Computed values

With r²SCAN, we obtain for Heusler MnRh2Sn an ω_p,mid/ω_p,max (principal values) of 1, a planar-surface α_s of 49 %, a visible light transmission (VLT) at 10 nm film thickness of 31 %, a −ε′/ε″ (532 nm) of 0.00, a R(532 nm) of 44 % and a polarised reflectance contrast ΔR at 532 nm of 0 points.